Simulation summary

Calculations on full-Heusler Ni₂HfSn with BLYP yield a formation energy of -0.3 eV per atom. As measured, Gd2O3 (Ia-3) has a formation enthalpy of -1818 kJ/mol. With optB86b-vdW, we obtain for bixbyite gadolinia a formation energy of -3.7 eV per atom. Experiment gives TaCl3 (phase not stated) a formation enthalpy of -553.5 kJ/mol (298 K). Calculations on TaCl3 (C2/m) with SCAN yield a formation energy of -1.4 eV per atom. Calculations on TlBiTe2 (R-3m) with r2SCAN-L yield a formation energy of -0.4 eV per atom. Calculations on C14 ScFe₂ (P6₃/mmc) with r2SCAN+D4 yield a formation energy of -0.1 eV per atom. Calculations on Na₂Ti₂Sb₂O (I4/mmm) with revPBE yield a formation energy of -1.0 eV per atom. When K2B4O7 (phase not stated) is measured, the formation enthalpy is -796.9 kcal/mol (polycrystal, 298 K, solution calorimetry). With r2SCAN meta-GGA, we obtain for potassium tetraborate (P1̄) a formation energy of -2.6 eV per atom. When TiNi (Pm-3m) is measured, the formation enthalpy is -15.9 kcal/mol (CsCl type, 298 K). Calculations on CsCl-type nickel titanium with revPBE+D3 yield a formation energy of -0.4 eV per atom. Calculations on wurtz-stannite copper zinc silicon sulfide with r2SCAN+D3 yield a formation energy of -0.7 eV per atom. Calculations on NaYbS₂ (R3̄m) with BLYP yield a formation energy of -1.7 eV per atom. Calculations on Ba₅In₄Te₄S₇ (Imm2) with HSE06 hybrid DFT yield a formation energy of -1.5 eV per atom. Experimentally, Li2ZrO3 (C2/c) has a formation enthalpy of -1760.2 kJ/mol (298.15 K). Calculations on m-lithium metazirconate with r2SCAN meta-GGA yield a formation energy of -3.0 eV per atom.